DFT results

crystal & space group & method & remark & highest optical phonon frequency at Γ [cm^-1] \\
\hline
ZrPdSi$_2$ (zirconium palladium silicide) & R$\bar{3}$m & PET-OMat-S (machine-learned potential) & without LO-TO splitting & 327 \\
YRuGe$_3$ (yttrium ruthenium germanide) & I4mm & r2SCAN & without LO-TO splitting & 300 \\